Calculated properties

AgNi2Ga in P4/mmm, in the unit cell of PdNi2Ga | PET-OMat-S (machine-learned potential) (remark: without LO-TO splitting) | top zone-centre optical mode: 256 cm⁻¹
Ti2CN in Pnnm, in the unit cell of Zr2CN | HSEsol | electronic density of states near the Fermi level (within about 0.2 eV): 0.296 states/eV per atom
CuPb2As3 in Cc, (010) in-plane biaxial strain of +3%, no out-of-plane cell relaxation | PET-MAD-S 1.6 (machine-learned potential) | ΔE vs. the undeformed cell: 17.55 meV atom⁻¹ | average in-plane stress (tensile positive): 3.197 GPa
BiInS3 in P21/m | PBEsol | unit-cell edge length a: 6.553 angstrom | b: 3.873 angstrom | c lattice constant: 9.856 angstrom | density ρ: 5.577 g/cc | mean nearest-neighbour distance: 2.636 angstrom | angle between the a and c axes of the conventional cell: 90.41 degrees